formula	space group	functional	volume [Å³ per atom]
LiCu3Si	Fm-3m	DFT-r2SCAN	12.5
SiI2ClF5	P1	r2SCAN+D4	23.2